DFT results

| compound | symmetry | method | result |
|---|---|---|---|
| Ba$_3$Ir$_2$H$_{12}$ | P$\bar{3}$m1 | DFT (r2SCAN) | ab-plane hole mass 26 m0; hole effective mass along c 12 m0 |
| CuFeF$_5$ | P$\bar{1}$ | r²SCAN+U | valence-band hole effective mass at an angle of 11° to the reciprocal axis a* 7.3 m0; effective mass of holes in a direction inclined at 12° to [011] 31 m0 |
| AgAuF$_3$ | Pmmn | DFT (r2SCAN) | hole effective mass along c 0.12 m0; effective mass of holes in the b direction 2.0 m0; effective mass of holes in the a direction 41 m0 |
| SrPb$_2$I$_6$ | C2/m | r²SCAN+rVV10 | effective mass of holes in a direction inclined at 3° to [10$\bar{1}$] 1.6 m0; effective mass of holes at 25° to the ab-plane normal 1.9 m0; effective mass of holes in the b direction 2.3 m0 |